SevenNet-l3i5+D3(BJ) (machine-learned potential) gives ScLuAl2O6 [P-3m1, No. 164] a bulk modulus of 195 GPa.